Simulation summary

TiV6Mn2 (C2/m) by PET-OMat-S (machine-learned potential) → lowest optical phonon at the zone centre (negative if imaginary) 97.56 cm⁻¹
Hf4TiBN4 (I4/m) by revTPSS → volume 11.5 Å³/atom
ordered Cd₀.₁₂₅Mg₀.₈₇₅S₀.₇₅Se₀.₂₅ (P3m1) by hybrid DFT (HSE06) → theoretical band gap 3.43 eV
Lu₈O₈H₇F (R3m), at 5 GPa by hybrid DFT (HSE06) → volume 11.5 Å³/atom